Simulation summary

formula, symmetry, functional, volume per atom [Å3/atom]
cubic ZnPd₇, Fm3̄m, PET-MAD-S 1.6 (machine-learned potential), 14.7